DFT results

When ScInAl2O6 in R3, No. 146 is calculated with DFT-r2SCAN (remark: doubtful: it includes the strain energy of another functional's geometry), the mixing energy relative to InAlO3 and ScAlO3 in the R3c structure is 3.964 meV per atom.